Compound & Space group & Method & Bulk modulus K [GPa] \\
\hline
Ni$_{2}$RuFeY$_{4}$ & I4/mmm & PET-OMat-S (machine-learned potential) & 72 \\